Calculated properties

the reactant complex of the gas-phase ligand exchange Mo(CH2CHCH2)Cp(CO)2 + Al(CH3)3 → Mo(CH2CHCH2)(CH3)(CO)2 + Al(CH3)2Cp, singlet by ωB97X-D3(BJ) => Mo–C distance (bond broken in the reaction) 2.29 Å, Mayer bond index of the Mo-C bond that the reaction cleaves 2.00, Al–C distance (bond broken in the reaction) 1.98 Å, Mayer bond index of the Al-C bond that the reaction cleaves 1.04, molybdenum–carbon distance for the bond that the reaction forms 4.43 Å, Mayer bond order for the molybdenum–carbon bond established in the course of the reaction 0.00
P4mm BaTiO3(001) ferroelectric capacitor with RuO2-terminated SrRuO3(001) top and bottom electrodes in short circuit, 17 cation planes thick, ending in BaO, cubic perovskite SrRuO3 strained to fit the film, abrupt single-domain model, with La in place of all the outermost cations at its top interface, polarized away from the top interface, reached by spontaneous reversal from the opposite polarity by r2SCAN+rVV10 (remark: not checked against measurements; sensitive to spin; a band edge is near the Fermi level in r2SCAN+rVV10, so carriers may spill into the film) => E_⊥ in the film (normal to the film plane, negative if opposing P) -0.7 MV/cm
4H-silicon carbide in P6_3mc, O-Si pair (O_{C}–Si_{C}), 4H polytype, charge 0, C1 symmetry, atom: the defect's O, with 2 Si as neighbours by DFT-r2SCAN => Einstein wavenumber ν̃_E in the stiffest direction with the remaining atoms held fixed 824 1/cm, middle principal Einstein frequency of the atom with the rest of the lattice held fixed 421 1/cm, Einstein-oscillator wavenumber ν̃_E for one atom vibrating along its axis of smallest force constant in an otherwise rigid lattice 330 1/cm
acid hydrolysis of the Si-O bond in the silicon oxynitride cluster model SiF3-OSi(NH2)3 by aqueous H3O⁺, 3 additional explicit H₂O, etchant at 1 mol L⁻¹, alternative pathway (associative) rather than the lowest found by r2SCAN-D4/SMD//B3LYP-D4 (remark: this method missed its lab check; rough, as a constrained structure stands in for a saddle) => maximum Gibbs energy rise from the reactants or any minimum to a later transition state at 25 °C 37.6 kJ mol⁻¹
gas-phase dissociative ionization e⁻ + 1-C4F8 → CF3CF2CFCF + F⁺ + 2 e⁻, parent molecule: octafluoro-1-butene by ωB97M-V//ωB97X-D3(BJ) => thermodynamic threshold (T = 0 K) 22.92 eV
gas-phase dissociative electron attachment e⁻ + FeCpH → FeH⁻ + Cp by CCSD(T)//ωB97X-D3(BJ) (remark: not checked against measurements) => thermodynamic threshold (T = 0 K) 3.14 eV
gaseous Mo(CO)3⁺, doublet, cation of: tricarbonylmolybdenum by ωB97M-V//ωB97X-D3(BJ) => change in electronic energy from doublet to quartet 0.16 eV
silicon-I, Sn at an interstitial site (Sn_{i}), in the energetically most favorable arrangement on its migration route by DFT-r2SCAN (remark: this method missed its lab check) => lowest diagonal component of the elastic dipole tensor in its principal axes, for charge state +2 and a Fermi level at the valence band edge (positive if it swells the crystal) 12.6 eV, elastic dipole tensor, middle principal component, q = +2, E_F at VBM, positive if the defect expands the lattice 14.8 eV, maximum eigenvalue of the elastic dipole tensor P_ij for q = +2 and E_F = E_VBM (positive = expansive) 15.2 eV
YNiGa2 in Cmcm, r2SCAN cell and atomic positions, with b > c > a by DFT-HSE06 => ballistic-limit conductance per cross-sectional area, current crossing the (111) plane 0.492 ×10¹⁵ S/m²
the aqueous cleavage of the Si-O bond of Si(OSiH3)2Cl-OSiH3 (a cluster model of SiO2) by HF with H3O⁺, 3 further explicit waters, etchant at 1 mol/L, its parts already together, associative path by ωB97M-V/C-PCM//B3LYP-D4 (remark: this method missed its lab check; in ωB97M-V/SMD it lies below a neighboring minimum, so is no barrier from that side) => G(TS2) − G(separated reactants) for H transfer at 25 °C 61.8 kJ mol⁻¹, ΔG‡ for Si-O bond cleavage via TS3 measured from the separated reactants at 25 °C 51.4 kJ mol⁻¹
theta-alumina, substitutional N on the O site (N_{O}), charge +2, spin 1/2, on the O site with 3 Al at a mean 1.83 Å, about C1 symmetry, nucleus: N with 1 O at 1.38 Å and 2 Al at 1.91 to 2.08 Å, part of the defect and with the most spin by DD-PBE0 on HSE06 geometries => ¹⁴N isotropic hyperfine coupling constant 33.8 MHz, dipolar hyperfine coupling T of ¹⁴N (A∥ = A_iso + 2T) 38.3 MHz, ¹⁴N nuclear quadrupole coupling constant -6.97 MHz, Voronoi atomic spin population ρ 0.730 electrons
the gas-phase dissociation tBuI → CH3CICH3 + CH3, parent molecule: tert-butyl iodide by PBE0-D3(BJ)//ωB97X-D3(BJ) (remark: not checked against measurements) => dissociation energy at 0 K 3.53 eV
anatase titanium dioxide in I4_1/amd, As at an interstitial site (As_{i}), atoms exchanged with reservoirs of the pure elements by DFT-HSE06 (remark: a lower state may be missing; an unsure finite-size correction; not checked against measurements) => formation energy for E_F in the middle of the band gap -3.28 eV, equilibrium charge state for a mid-gap Fermi level 5 e, formation energy E_f of the defect with charge +5 for a Fermi level at the top of the valence band -12.48 eV
clean C54-TiSi2(001) surface, MoCl5 adsorbed on a full inhibitor layer of trimethoxy(propyl)silane (bound by Si(nPr)(OMe)3 → SiC5H13O2* + CH3O*; 1.3 per nm²), A = 1.57 nm² per cell by transition-state theory on rev-vdW-DF2//r2SCAN+rVV10 (remark: not checked against measurements; its electronic state is in doubt; the inhibitors move aside, over an unknown barrier; the slab has a lower form; with estimated vibrations) => activation energy for molecular desorption from the Arrhenius equation at 400 °C 4.91 eV, log10(k_des/s⁻¹) for molecular desorption at 250 °C -27.9, log10(k_des/s⁻¹) for molecular desorption at 400 °C -17.4, log10(k_des/s⁻¹) for molecular desorption at 550 °C -10.7
aqueous cleavage of the Si-C bond of SiF-CH2 at a corner of the cage Si4(CH2)6, whose other corners bear H (a cluster model of SiC) by water, in neat water with 3 additional explicit waters, associative route by LC-ωPBE-D3(BJ)/SMD//B3LYP-D4 (remark: this method missed its lab check; in ωB97M-V/SMD it lies below a neighboring minimum, so is no barrier from that side) => free energy at 25 °C of the second activated complex (2 hydrogen transfers) relative to the sum of the individual reactant free energies 148.8 kJ mol⁻¹
clean m-ZrO2(001) by r2SCAN ΔSCF on r2SCAN+rVV10 geometries (remark: its lab check passed, but had no case like this; the surface is metastable, as it has a lower form) => O 1s core ionization energy at an interior site around 5 Å deep (from the vacuum level, calibrated to one experimental peak) 535.68 eV
polar Pca2₁ phase of Hf0.5Zr0.5O2 doped with N on 3.12% of anion sites and compensated by vacancies on 1.56% of O sites, no applied stress, random alloy modelled by one Hf16Zr16O61N2 SQS, single-domain, axis convention: 1 the longest axis, 3 parallel to P on the fluorite-referenced branch by DFT (LDA) (remark: not checked against measurements) => C11 413 GPa, C22 402 GPa, C33 401 GPa, C23 142 GPa, C13 135 GPa, C12 170 GPa
ferroelectric lithium niobate in R3c, Cu at an interstitial site (Cu_{i}) by r2SCAN with HSE06 band edges (remark: a lower state may be missing; less sure for a partly filled d or f shell; an unsure finite-size correction; the carriers may be the host's own; a charge may not be stable; the host's gap is unsure; the guest may have taken a host atom's site) => ε(5+/4+) − E_v 0.60 eV, E_c − ε(5+/4+) 4.43 eV
wurtzite gallium nitride in P6_3mc, Mo at an interstitial site (Mo_{i}), net magnetization 0 μB (q = +4), 1 μB (q = +3), metastable geometry for q = +3 by DD-r2SCAN (remark: a lower electronic state was found) => ε(4+/3+) − E_v 1.13 eV, E_c − ε(4+/3+) 2.56 eV
Be-Si co-doped wurtzite GaN with 16.7% Be and 16.7% Si on the cation sites, zero external stress, random alloy modelled by one Ga32Be8Si8N48 SQS by DFT-r2SCAN (remark: not checked against measurements) => thickness coupling coefficient kt² 0.8 %
the reaction CHCCHCCHCHO* + O* → CHCCHCCHCO* + OH* on Ru(0001) by rev-vdW-DF2 (remark: not checked against measurements) => reaction energy with each species adsorbed separately 0.27 eV
gaseous Mo(OMe)⁻, quintet, anion of: methoxomolybdenum by r2SCAN-D4//ωB97X-D3(BJ) => electronic energy difference E(septet) − E(quintet) 0.03 eV
gas-phase dissociative ionization e⁻ + ZrEtCl3 → ZrCl3⁺ + C2H5 + 2 e⁻ by B2GP-PLYP-D3(BJ)//ωB97X-D3(BJ) (remark: not checked against measurements) => thermodynamic threshold (T = 0 K) 10.68 eV
a Si vacancy near the interface of SiO2 on the polar faces of 4H-SiC, 3.2 Å into the 4H-SiC from interface 1, the Si face, (0001), of 4H-SiC against SiO2, at a site bonded to 4 C by DFT-HSE06 (remark: one site in one model; this method missed its lab check) => vertical (-2 → -3) level relative to the valence band maximum of 4H-SiC 3.13 eV, E_rel (q: -2 → -3, after the vertical transition) 0.39 eV, vertical (-3 → -2) level relative to the valence band maximum of 4H-SiC 2.41 eV, E_rel (q: -3 → -2, after the vertical transition) 0.34 eV, configuration-coordinate difference ΔQ between the -2 and -3 charge states 0.8 amu^½ Å
amorphous In-Ga oxide (In:Ga = 1:2), Ga atom (bonded to 4 O at 1.82 to 1.90 Å) (the lower in coupling of 2 such), defect-free, quenched sample 2 by DFT-r2SCAN (remark: such values missed their lab check; a learned potential made the glass) => gallium-71 quadrupolar coupling C_Q -16.3 MHz, electric-field-gradient (EFG) asymmetry η 0.54
the gas-phase reaction Ti(NHtBu)(NMe2)3 → Ti(NH2)(NMe2)3 + Me2C=CH2 by transition-state theory on PBE0-D3(BJ) (remark: not checked against measurements) => log10 of the HPL rate constant k∞ in s⁻¹ at 200 °C -17.6, log10 of the HPL rate constant k∞ in s⁻¹ at 300 °C -12.2, log10 of the HPL rate constant k∞ in s⁻¹ at 400 °C -8.4
monoclinic (P21/c) ZrO2 with La on 6.25% and Ce on 3.12% of cation sites and compensating vacancies on 1.56% of O sites, zero external stress, random alloy modelled by one Zr29La2CeO63 SQS by r2SCAN+rVV10 (remark: not checked against measurements) => shortest axis of the pseudocubic unit cell 5.162 Å, b_pc (a_pc ≤ b_pc ≤ c_pc) 5.275 Å, long-axis lattice parameter of the pseudocubic cell 5.297 Å
dehydrated a-SiO2 (strained, exposed Si sites, 1.4 free OH nm⁻²), surface O atom (bonded to H and Si; donating an H bond to S; 1.3 Å below the adsorbate-free surface's top heavy atom) beside reacted EtSH (split into C2H5S (on Si) and H (on O)), surface concentration Γ = 0.69 nm⁻² by r2SCAN+rVV10 (remark: one small patch, and a learned potential made the glass; the surface is metastable, as it has a lower form; other products may be lower) => O-H bond distance 0.98 Å, O-Si bond distance 1.60 Å, H···S hydrogen-bond length (as donor) 2.11 Å
amorphous form of InGaZnO4, O atom (neighbours Ga at 1.84 Å (which has 4 O), Zn at 1.89 Å (4 O), Zn at 1.89 Å (4 O); 2.3 Å from the defect) at an O vacancy holding one H (charge -1; as H on metal; the missing O was bonded to 1 In, 1 Ga and 2 Zn; nearest metals Ga at 1.7 Å, Zn at 2.0 Å, Zn at 2.4 Å, In at 3.1 Å and Ga at 3.2 Å) by LAK on r2SCAN geometries (remark: such values missed their lab check; a learned potential made the glass; it may ionize in a larger cell; metals trap two of the electrons, and in HSE06 such forms are almost never as stable as charge +1; the sign means little, as η is near 1) => NQCC C_Q for ¹⁷O -3.42 MHz, electric-field-gradient (EFG) asymmetry η 0.97
Ti(OiPr)4 adsorbed on bare W(110), non-dissociative adsorption, θ = 0.67 nm⁻² by rev-vdW-DF2 (remark: the same calculation in r2SCAN+rVV10 missed its lab check) => adsorption energy (negative if bound) -3.37 eV
amorphous Ta2O5 with 4.7×10¹⁴ OH/cm², reaction C5H13O2Si* + H2 → C5H14O2Si + H* at a full inhibitor layer of trimethoxy(propyl)silane (bound by Si(nPr)(OMe)3 + H* → SiC5H13O2* + CH4O; 1.6 per nm²), A = 1.27 nm² per cell by ωB97M-V//r2SCAN+rVV10 (remark: r2SCAN+rVV10 missed its lab check on layers' densities and losses; one patch of a glass that a learned potential made; the slab has a lower form) => E_TS − E_IS, with the adsorbed state as initial state (IS) 2.56 eV, transition-state level, with the zero of energy at the separated reactants 2.48 eV, adsorbed-product state energy with respect to the isolated reactants 1.33 eV, overall reaction energy, separated reactants to separated products 2.59 eV, byproduct desorption energy, E_des 1.26 eV
cobalt monosilicide (CoSi) in P2_13, isolated [100] nanowire with a diameter of 1.21 nm, made, 48 atoms/cell, cell formula Co24Si24 by RPBE on rescaled r2SCAN geometries (remark: not checked against measurements) => energy ΔE above the bulk crystalline phase (T = 0 K) 0.436 eV/atom, surface excess energy based on nominal area at 0 K 1.95 J/m^2